First-principles data

Task: estimate the r2SCAN+D4 result for the (100) surface of Cd2SeTe [P4/nmm, #129] (6.2 Å thick layer) (remark: doubtful: it includes the strain energy of another functional's geometry).
Answer: surface energy 0.7 J/m²

Q: What does r2SCAN meta-GGA give for Mg3Zn4CdS2Se2Te4 [P1]?
A: The formation energy is -0.9 eV per atom.

Task: estimate the HSE06 hybrid DFT result for the (101) surface of Pt5Ru [P4/mmm, #123] (8.0 Å thick layer).
Answer: density of states within about 0.2 eV of the Fermi level 0.957 states/eV per atom

Q: What does DFT-LDA give for a neutral missing antimony atom (v_Sb) (site 2 of 2) in BiSb2GaTe6 [Cm, #8] (30-site supercell, all Δμ = 0 relative to the elemental phases) (remark: doubtful: it includes the strain energy of another functional's geometry)?
A: The formation energy is 1.9 eV.

Task: estimate the HSE06 hybrid DFT result for the (100) surface of Nb3Ta8 [C2/m, #12] (7.7 Å thick layer) (remark: doubtful: it includes the strain energy of another functional's geometry).
Answer: surface energy 2.9 J/m²

Q: What does DFT (PBEsol) give for a lanthanum-for-barium substitution (La_Ba) (next to 3 O) in IrBa6O2 [C2/m, #12] (substituted fraction x = 1/18)?
A: The density of states within about 0.4 eV of the Fermi level is 0.697 states/eV per atom.

Task: estimate the PBEsol+U+D3(BJ) result for Li5AgO4 [C2/m] (remark: doubtful).
Answer: hole mass (harmonic mean over directions) 3.903 m_e

Task: estimate the DFT (PBEsol) result for a neutral arsenic-on-gallium antisite defect (As_Ga) (site 3 of 4) in Ga8P7As [R3, #146] (32-site supercell, all Δμ = 0 relative to the elemental phases).
Answer: formation energy 1.3 eV

Task: estimate the DFT-LDA result for Ti3B3N [Cmcm, #63] (remark: doubtful: it includes the strain energy of another functional's geometry).
Answer: formation energy -1.4 eV per atom

Q: What does DFT (PBEsol) give for the (10-11) surface of RhPt2Ga2 [P-3m1] (8.8 Å film)?
A: The surface energy is 1.6 J/m².

Task: estimate the HSE06 hybrid DFT result for Pt2YMg [Fm-3m, #225].
Answer: density of states within about 0.4 eV of the Fermi level 0.368 states/eV per atom

Task: estimate the PET-OMat-S (machine-learned potential) result for NbMo2TiTe8 [Pmm2, #25] (remark: doubtful: it includes the strain energy of another functional's geometry).
Answer: formation energy -0.4 eV per atom

Task: estimate the DFT-LDA result for GeO [Imm2, #44] (remark: doubtful: it includes the strain energy of another functional's geometry).
Answer: formation energy -1.3 eV per atom
When GeO (phase not stated) is measured, the formation enthalpy is -62.6 kcal/mol (298.15 K, brown form).

Task: estimate the DFT (PBEsol) result for Pt substituting for Ti in ZrTiSe4 [P2/m] (1 in 4) (remark: doubtful: it includes the strain energy of another functional's geometry).
Answer: substitution energy 2.8 eV

Task: estimate the DFT (PBEsol) result for an antimony-for-niobium substitution (Sb_Nb) in NbTi2Zr3N6 [P3m1, #156] (substituted fraction x = 1/4).
Answer: substitution energy 5.9 eV

Q: What does PET-OMat-S (machine-learned potential) give for ZrHfGe2 [Pmc21, #26]?
A: The volume is 19 Å³ per atom.

Task: estimate the HSE06 hybrid DFT result for the (001) surface of In2IrBa [Cmcm, #63] (8.1 Å thick layer).
Answer: work function 3.4 eV

Task: estimate the DFT (PBEsol) result for the neutral carbon self-interstitial (C_i) in Al2Zr3HfC2 [P3m1, #156] (32-site supercell, all Δμ = 0 relative to the elemental phases).
Answer: formation energy 0.9 eV

Task: estimate the DFT-LDA result for a neutral missing molybdenum atom (v_Mo) in Al5MoTi2 [P4/mmm, #123] (32-atom supercell).
Answer: density of states within about 0.4 eV of the Fermi level 0.693 states/eV per atom

Q: What does DFT (PBEsol) give for the (100) surface of HfFeNiSi2 [I-4m2] (3.7 Å film)?
A: The work function is 4.4 eV.

Task: estimate the HSE06 hybrid DFT result for a neutral molybdenum-on-tantalum antisite defect (Mo_Ta) (site 1 of 2) in Mo5Ta3 [Cmmm, #65] (32-atom supercell).
Answer: density of states within about 0.4 eV of the Fermi level 0.447 states/eV per atom

Q: What does LAK give for Bi2GaZr6 [P-62m, #189]?
A: The density of states within about 0.4 eV of the Fermi level is 0.395 states/eV per atom.

Q: What does DFT (PBEsol) give for an antimony-for-selenium substitution (Sb_Se) (8-fold site) in ZrSe2 [P4/nmm, #129] (substituted fraction x = 1/16) (remark: doubtful: it relaxed to a cell whose proportions differ from the given one's by over 8%)?
A: The density of states within about 0.4 eV of the Fermi level is 0.574 states/eV per atom.

Task: estimate the vdW-DF2 result for a nanosheet of RuS [P4/nmm, #129] (4-layer-thick film).
Answer: density of states within about 0.2 eV of the Fermi level 0.335 states/eV per atom